We ran HSE06 ΔSCF on r2SCAN+rVV10 geometries on a surface Hf atom (bonded to 3 O and 4 F, and to C of the adsorbate; 2.2 Å below the adsorbate-free surface's top heavy atom) beside intact adsorbed AlEt3 on fluorinated monoclinic HfO2(-111), with 18.3 F per nm² (coverage 0.76 per nm²) (remark: its lab check passed, but had no case like this; the surface is metastable, as it has a lower form; partly dissociated, with a bond stretched by over 18%; a bond of the surface opens; less sure, as electrons probably drifted into a level that the hole pulls down; less sure for a transition metal in a compound) and found that its Hf 4f7/2 binding energy shift relative to the substrate peak is 0.54 eV.